Calculated properties

TiAl [P4/mmm], C trapped at a vacancy of Ti, C next to 2 Al and 3 Ti
functional: RPBE on rescaled r2SCAN geometries
remark: not checked against measurements; run without spin, though r2SCAN would give the crystal moments; a site further from the vacancy may bind it more
binding energy of interstitial carbon to the vacancy excluding ZPE (positive for attraction): -0.39 eV
C–vacancy binding energy (relative to interstitial C, positive for attraction, with r2SCAN ZPE correction): -0.38 eV

PtAl2 (platinum dialuminide) [Fm-3m, cubic], C bound to the Al vacancy, C coordinated by 4 Al and 1 Pt, host Pt displaced from the lattice sites
functional: RPBE on rescaled r2SCAN geometries
remark: not checked against measurements; a lower, broken-up form of the interstitial isn't counted
binding energy of interstitial carbon to the vacancy excluding ZPE (positive for attraction): 0.89 eV
C–vacancy binding energy (relative to interstitial C, positive for attraction, with r2SCAN ZPE correction): 0.90 eV